Computed values

GAM gives orthorhombic manganese monotelluride [Cmc2₁] a highest Γ-point phonon frequency of the simulation cell of 168.8 cm-1 and a largest atomic spin magnetic moment of 4.407 μ_B. When MnTe (NiAs type, P63/mmc) is measured, the ordered moment is 5 μB (for Mn). HSE06+D3(BJ) predicts that trigonal ZrSn₂S₄Se₂ [P3m1] (under an applied pressure of 3 GPa) has a wavenumber of the lowest-lying optical phonon at the Brillouin zone centre (negative if imaginary) of 35.75 cm-1. PET-OMAD-S (machine-learned potential) predicts that trigonal Ti₅VC₃ [P31m] has a wavenumber of the lowest-lying optical phonon at the Brillouin zone centre (negative if imaginary) of 234.7 cm-1. PET-OMAD-S (machine-learned potential) predicts that LaGa6AlN8 [P-42m] has a V/N of 12.3 Å³ per atom.